First-principles data

Ti3MnS8 (R-3m, #166)
functional: r2SCAN+rVV10
mean atoms-in-molecules (AIM) charge on Mn: 1.33 e
mean atoms-in-molecules (AIM) charge on Ti: 1.86 e
mean atoms-in-molecules (AIM) charge on S: -0.86 e

InNi8Y3 (R3m, #160)
functional: DFT-r2SCAN
mean atoms-in-molecules (AIM) charge on Y: 1.53 e
mean atoms-in-molecules (AIM) charge on Ni: -0.59 e
mean atoms-in-molecules (AIM) charge on In: 0.16 e

Y4PdSi3 (Pmm2)
functional: DFT-r2SCAN
mean atoms-in-molecules (AIM) charge on Y: 1.58 e
mean atoms-in-molecules (AIM) charge on Pd: -1.82 e
mean atoms-in-molecules (AIM) charge on Si: -1.50 e

ScTl5Se4 (C2/m, #12)
functional: r2SCAN+rVV10
mean atoms-in-molecules (AIM) charge on Tl: 0.46 e
mean atoms-in-molecules (AIM) charge on Sc: 1.81 e
mean atoms-in-molecules (AIM) charge on Se: -1.02 e

PuYLi2S4 (P2/m, #10)
functional: DFT-r2SCAN
mean atoms-in-molecules (AIM) charge on Li: 0.91 e
mean atoms-in-molecules (AIM) charge on Y: 2.02 e
mean atoms-in-molecules (AIM) charge on Pu: 1.81 e
mean atoms-in-molecules (AIM) charge on S: -1.41 e

Au2Pd3Mg (P-62m, #189)
functional: DFT-r2SCAN
mean atoms-in-molecules (AIM) charge on Mg: 1.64 e
mean atoms-in-molecules (AIM) charge on Pd: -0.24 e
mean atoms-in-molecules (AIM) charge on Au: -0.47 e

PuLaLi2Se4 (P2/m, #10)
functional: r2SCAN+rVV10
mean atoms-in-molecules (AIM) charge on Li: 0.91 e
mean atoms-in-molecules (AIM) charge on La: 1.82 e
mean atoms-in-molecules (AIM) charge on Pu: 1.72 e
mean atoms-in-molecules (AIM) charge on Se: -1.34 e

C20H14N2O2 (P21/c)
functional: r2SCAN+rVV10
mean atoms-in-molecules (AIM) charge on C: 0.15 e
mean atoms-in-molecules (AIM) charge on H: 0.14 e
mean atoms-in-molecules (AIM) charge on O: -1.20 e
mean atoms-in-molecules (AIM) charge on N: -1.30 e